compound & space group & method & remark & formation energy [eV/atom] \\
\hline
Be2SnPbSb4 & I-4 & DFT-HSE06 & doubtful: it includes the strain energy of another functional's geometry & 0.0 \\
BaSrZnAl & R3m & MACE-MPA-0 (machine-learned potential) & doubtful: it relaxed to a cell whose proportions differ from the given one's by over 8% & -0.2 \\
Ta3Al2C & P4132 & r²SCAN+SOC & - & -0.6 \\
Hf3Fe & Cmcm & DFT-PBEsol & - & -0.2 \\
GaSO3H & P-1 & vdW-DF-cx & - & -1.2 \\
CaRh2B2 & Fddd & r²SCAN+SOC & - & -0.7 \\
Hf5SSe9 & Cm & PET-OMat-S+D3(BJ) (machine-learned potential) & - & -1.4 \\
Zr5BN4 & I4/m & DFT-PBEsol & - & -1.7 \\
Ba3SrZr2S4Te4 & Amm2 & PET-OMat-S+D3(BJ) (machine-learned potential) & - & -1.8 \\
SnPt2STe4Se & Cm & HSE06+D3(BJ) & doubtful: it includes the strain energy of another functional's geometry & -0.4 \\
TiPt2S5Se & P3m1 & HSE06+D3(BJ) & doubtful: it includes the strain energy of another functional's geometry & -0.8 \\
BaCa2Br6 & P-31m & vdW-DF2 & doubtful: it includes the strain energy of another functional's geometry & -2.5 \\
CaPuO4 & R-3m & DFT-PBEsol & - & -2.9 \\
LaAuZnAs2 & P3m1 & DFT-PBEsol & - & -0.7 \\
MnFe6Ga & P-6m2 & PET-OMat-S (machine-learned potential) & - & 0.0 \\
Cs2PbF6 & P-3m1 & DFT-r2SCAN & - & -2.7 \\
MgTiN2 & R-3m & DFT-r2SCAN & - & -1.6 \\
TaSeS & Cm & DFT (LDA) & doubtful: it includes the strain energy of another functional's geometry & -1.0 \\
GaAl4P2As3 & I-4m2 & PET-MAD-S 1.6 (machine-learned potential) & - & -0.6 \\
Mg2Zn2S3Te & Cm & DFT-PBEsol & - & -0.9 \\
Ca2MgO3 & Immm & DFT (LDA) & doubtful: it includes the strain energy of another functional's geometry & -3.2 \\
CsRb2K2LiBi2 & R-3m & MACE-MPA-0 (machine-learned potential) & - & -0.4 \\
BaAu3Ge & I4mm & r²SCAN+SOC & doubtful: it includes the strain energy of another functional's geometry & -0.6 \\
Hf2ZrN & Cmmm & DFT-PBEsol & - & -1.0 \\
Al4GaN3As2 & P1 & r²SCAN+D3(BJ) & doubtful: it includes the strain energy of another functional's geometry & -0.8 \\
HgGeTe & P3m1 & r²SCAN+rVV10 & - & 0.0 \\
WMo2CrN4 & P-6m2 & DFT-PBEsol & - & -0.6 \\
Pb2Sn4S4TeSe & Cm & PET-MAD-S 1.6 (machine-learned potential) & - & -0.5 \\
In5GaSb6 & C2 & r²SCAN+D4 & - & -0.2 \\
SrNi2Sb2 & P4/nmm & DFT-r2SCAN & - & -0.6 \\
RuS & P4/nmm & vdW-DF2 & - & -0.4 \\
MoIr6Ga & P4/mmm & DFT-PBEsol & - & -0.3 \\